Simulation summary

With RPA@r2SCAN, we obtain for CoNiB2 (space group Pm, #6) a mixing enthalpy with respect to Cmcm NiB and Cmcm CoB of -0.939 meV/atom.